Calculations on ordered K<sub>0.5</sub>Li<sub>1.5</sub>O [P2<sub>1</sub>/c] with DFT (r2SCAN) yield an electron effective mass of 0.61 m_e.

Calculations on Ca3CoScO6 [R-3c] with r2SCAN+U yield an electrons per atom (filled shells, Co 3d) of 7.2, a band centre from the valence band top (filled shells, Co 3d) of -2.06 eV, an electrons per atom (filled shells, Sc 3d) of 1.3, a band centre from the valence band top (filled shells, Sc 3d) of -2.69 eV, an electrons per atom (filled shells, O 2p) of 5.2 and a band centre from the valence band top (filled shells, O 2p) of -2.30 eV.

With r2SCAN+U, we obtain for AgCl<sub>6</sub>Pu [R-3] a formation energy of -1.39 eV/atom.

With DFT (r2SCAN), we obtain for BaCu<sub>4</sub>P<sub>2</sub>Sn [P4/mmm] a reflectance (450 nm) of 31 %, a reflectance (550 nm) of 42 %, a reflectance (633 nm) of 48 % and a reflectance (650 nm) of 49 %.

With DFT (r2SCAN), we obtain for Mn22AlC6 [Fm-3m] a mean Bader charge (Mn) of 0.35 e, a mean Bader charge (Al) of 1.30 e and a mean Bader charge (C) of -1.50 e.

Calculations on AuH<sub>4</sub>Na<sub>3</sub> [Pmn2<sub>1</sub>] with DFT (r2SCAN) yield an energy above hull of 39 meV/atom, a cohesive energy of 2.22 eV/atom, a density of 3.85 g/cm³ and a formation energy with spin-orbit coupling of -0.232 eV/atom.

Calculations on SrCoZr2N4 [Cmcm] with DFT (r2SCAN) yield an electron effective mass of 1.30 m_e.

With DFT (r2SCAN), we obtain for Al<sub>6</sub>Ni<sub>6</sub>Ti [Immm] a states at the Fermi level of 0.51 per eV per atom.

With DFT (r2SCAN), we obtain for Nd3Cu3Sb4 [I-43d] (remark: 4f levels left out) an energy above hull of 0.0 meV/atom, a density of 7.96 g/cm³ and a formation energy with spin-orbit coupling of -0.884 eV/atom.

With DFT (r2SCAN), we obtain for Ac<sub>2</sub>CsNaO<sub>4</sub> [Cmcm] an electrons per atom (filled shells, O 2p) of 4.9 and a band centre from the valence band top (filled shells, O 2p) of -1.03 eV.

With hybrid DFT (HSE06), we obtain for C13H11N3O3 [Pc] a calculated band gap of 2.08 eV.

With r2SCAN+U, we obtain for CoFe<sub>4</sub>La<sub>2</sub>O<sub>15</sub>Sr<sub>3</sub> [R-3m] a bulk modulus of 174 GPa.